Simulation summary

1. IrAl (CsCl prototype), Σ5 (310)[001] symmetric tilt GB, Ta on Al site, Γ = 1/0.85 atoms/nm²: DFT-r2SCAN (remark: not checked against measurements) segregation energy from a substitutional site in bulk IrAl (negative if bound) (most stable site) -1.69 eV
2. substitutional Cl on Ir sites at the IrAl(110)/O-terminated α-quartz SiO2(0001) coincidence interface, one impurity atom per 1.27 nm², near-coincidence match of 10:6 surface cells, in-plane rotation 0°, misfit accommodated by straining SiO2 1.4% and -0.6%: DFT-r2SCAN (remark: not checked against measurements; an idealized interface, with no sites tried inside the SiO2; the partner has distorted; the host has moments that may be an artifact; the solute relaxes over 1 Å off that site) segregation energy from a substitutional site in bulk IrAl (negative if bound) (most stable site) -5.60 eV